Calculated properties

PET-MAD-S 1.6 (machine-learned potential) run on SrAgAl (space group P6̄2m) finished: volume = 25.1 Å³ per atom
r2SCAN run on K2NiF4-type calcium orthogermanate (space group I4/mmm), (001) plane strained biaxially by -0.75% finished: directionally averaged hole effective mass (harmonic mean) = 1.282 m_e, ΔE vs. the undeformed cell = 1.364 meV atom⁻¹, average in-plane stress (σ_xx + σ_yy)/2 (tensile > 0) = -2.117 GPa
r2SCAN run on Ba₇Sb₃N₂ (space group I4/mmm), at 4.5 GPa finished: electronic DOS in a window of about ±0.4 eV centered on the Fermi energy = 0.468 states/eV per atom
HSE06 run on LiAuAl₂Se₄ (space group I4̄2m) finished: theoretical minimum direct band gap = 2.240 eV
r²SCAN+rVV10 run on Ni₃AgSn₂Sb (space group Cm) finished: ΔE_f = -0.08 eV per atom
r2SCAN run on Hf3Ir2PdZnIn2 (space group Amm2) finished: electronic DOS in a window of about ±0.2 eV centered on the Fermi energy = 0.536 states/eV per atom
PET-OMAD-S (machine-learned potential) run on Sn5TeSe4 (space group C2/m), at 3 GPa finished: volume = 25.8 Å³ per atom
MACE-MPA-0 (machine-learned potential) run on MoInO₄ (space group Cmmm) (remark: without LO-TO splitting) finished: ω_max(Γ) = 738 cm⁻¹
r2SCAN run on AgTlO₂ (space group R3̄m), +3.6% (112̄0) biaxial strain, out-of-plane dimension fixed finished: average nearest-neighbour interatomic distance = 2.184 angstrom, smallest first-neighbour distance of silver = 2.140 angstrom, d_max from Ag to its first coordination shell = 2.140 angstrom
HSE06+D3(BJ) run on C12H8Br2CuN4 (space group P-1) finished: theoretical electronic band gap = 2.97 eV
HSE06 run on K2InBiCl6 (space group R3) finished: ΔE_f = -1.44 eV per atom
TM run on Hf₂Pt₂Co₂ZnGa (space group P4̄m2), uniaxial [110] strain of +2.25% finished: electronic DOS in a window of about ±0.2 eV centered on the Fermi energy = 0.302 states/eV per atom, spin polarization near the Fermi level = 61.72 %, largest local magnetic moment (spin contribution) = 1.364 Bohr magnetons
r2SCAN run on Pt₂NiSi₃ (space group R3m), (112̄0) plane strained biaxially by -2% finished: volume = 15.2 Å³ per atom
MACE-MPA-0 (machine-learned potential) run on MnPt4Li3 (space group Pmmm) finished: volume = 13.9 Å³ per atom
rev-vdW-DF2 run on ScCuP₂Se₆ (space group P3̄1c), lattice fixed to that of ScAgP₂Se₆ finished: theoretical minimum direct band gap = 0.899 eV
AM05+SOC run on Sc₃Hf₂TaIr₆ (space group Cmmm) finished: electronic DOS in a window of about ±0.4 eV centered on the Fermi energy = 0.673 states/eV per atom
GAM run on Cd₂LuPt (space group Cmcm) (remark: doubtful: it includes the strain energy of another functional's geometry) finished: ΔE_f = -0.30 eV per atom
r2SCAN run on Ba6Ni5Se15 (space group R32) finished: ΔE_f = -1.11 eV per atom
HSE06 run on AlSiO₃ (space group P3̄1m), uniaxial [11̄00] strain of +2% finished: mean ε_trans = -0.460 %
r²SCAN+SOC run on VSnO₂ (space group R3̄m) finished: magnetic moment = 0.47 μ_B/atom
PBEsol run on PdHg₂Zn₂ (space group R3̄m) finished: optical reflectivity at a wavelength of 589 nm = 60.31 %, refractive index at 589 nm = 2.500, extinction coefficient at 589 nm = 3.598
MS0 run on C₂As₂F₁₂N₂Te₄ (space group P2₁/c), at 0.5 GPa (remark: doubtful) finished: directionally averaged hole effective mass (harmonic mean) = 4.582 m_e
r²SCAN+D3(BJ) run on zirconium molybdate (space group C2/m) finished: smallest first-neighbour distance of oxygen = 1.717 angstrom, d_max from O to its first coordination shell = 1.795 angstrom
WC run on Mn2Au3Al (space group P4mm) finished: electronic DOS in a window of about ±0.2 eV centered on the Fermi energy = 0.578 states/eV per atom, spin polarization near the Fermi level = -47.29 %, largest local magnetic moment (spin contribution) = 3.837 Bohr magnetons